crystal & case & theory & remark & result \\
\hline
a bilayer of GaSe-type GaInS2 (S-In-Ga-S from the bottom) on SnS2 in AbC BaaB stacking & sites lettered from the bottom, anions in capitals, strained to a common lattice & r2SCAN+rVV10 & not checked against measurements & energy relative to AbC AccA stacking 6.30 meV per unit cell; vertical distance between the nearest atomic planes of adjacent layers 3.100 Å; electrostatic potential offset between vacuum plateaus (top minus bottom) 426.2 mV; interlayer shear mode of rigid layers 15.5 1/cm; interlayer breathing frequency ω$_{LB}$ in the rigid-layer model 29.3 1/cm; interlayer electron transfer (bottom to top) 0.17 ×10¹² cm⁻² \\
a bilayer of GaSe-type GaInSe2 (Se-Ga-In-Se from the bottom) on SnSe2 midway between AbC AccA and AbC BaaB stacking & sites lettered from the bottom, anions in capitals, strained to a common lattice & r2SCAN+rVV10 & not checked against measurements & energy relative to AbC AccA stacking 18.30 meV per unit cell; vertical distance between the nearest atomic planes of adjacent layers 3.323 Å; electrostatic potential offset between vacuum plateaus (top minus bottom) -227.2 mV \\
an antiparallel bilayer of GaSe-type AlS on PtS2 in AbC CbbC stacking & sites lettered from the bottom, anions in capitals, strained to a common lattice & optB86b-vdW & not checked against measurements & energy relative to AbC AccA stacking 77.23 meV per unit cell; vertical distance between the nearest atomic planes of adjacent layers 3.686 Å; electrostatic potential offset between vacuum plateaus (top minus bottom) 78.6 mV \\